## amorphous InGaZnO₄, O atom (bonded to 1 In, 2 Ga and 1 Zn; 3.20 Å from the defect) at an O vacancy holding one H (charge -1; as H on metal; the missing O was bonded to 1 In, 1 Ga and 2 Zn; nearest metals Zn at 1.9 Å, Zn at 2.1 Å, In at 2.7 Å, Ga at 2.7 Å and Zn at 3.1 Å)
DFT (r2SCAN) results
remark: such values missed their lab check; a learned potential made the glass; metals trap two of the electrons, and in HSE06 such forms are almost never as stable as charge +1
¹⁷O C_Q: -3.14 MHz
η (EFG): 0.54